Calculated properties

Mn3Fe3Sn2 [No. 187]; MACE-MPA-0 (machine-learned potential); C44: 38.80 GPa; Poisson's ratio (Hill): 0.251; longitudinal sound velocity vl (polycrystalline): 3.997 km/s; polycrystalline shear wave velocity: 2.306 km/s; θD from the mean sound velocity: 313.5 K